Calculated properties

With MEAM (force field), we obtain for V4Pd (space group Fmmm) a lowest optical-branch frequency at the BZ center (negative for an imaginary mode) of 79.14 1/cm.
With PBEsol, we obtain for Fe4CoNi3 (space group P4mm) (+3% biaxial strain in the (100) plane, other dimensions held) a net magnetic moment μ of 1.71 Bohr magnetons per atom.
With PET-OMat-S (machine-learned potential), we obtain for Ti3Nb4N7 (space group R-3m) (at 3 GPa) a cell volume per atom of 10.3 Å³/atom.
With PBEsol, we obtain for Ta4IrCu3Al4 (space group Amm2) (at a pressure of 10 GPa) a cell volume per atom of 13.8 Å³/atom.
With GW (G₀W₀@PBEsol), we obtain for S (space group P2_1/c) a calculated bandgap energy of 3.48 eV. As measured, S (Fddd) has a band gap of 2.5 eV.
With r2SCAN, we obtain for TaV2Mo3 (space group I4/mmm) a crystal density of 10.45 g/cm^3, an average nearest-neighbor distance ⟨dNN⟩ of 2.689 angstrom, a cell length a of 4.408 angstrom, a cell parameter along the c axis of 18.67 angstrom and a mean V-site bond distance (CN = 8) of 2.691 angstrom.
Calculations on Zr3AlC (space group Pm-3m) (+1% biaxial strain in the (001) plane, other dimensions held) with PBEsol yield a calculated bandgap energy of 0.00 eV.
With PBEsol+D3, we obtain for BaAl4 (space group I4/mmm) (+0.75% isotropic strain within the (001) plane) a cell volume per atom of 22.8 Å³/atom.